Calculated properties

At the DFT-r2SCAN level, IrP2O7 in No. 2 shows a largest magnetic moment from the spin density integrated over an atomic sphere of 0.46 μB.